With LDA, we obtain for TaNiAl2 in I-4m2, no. 119 (+3% uniaxial strain along [110]) (remark: doubtful) a mean transverse strain of -0.814 %.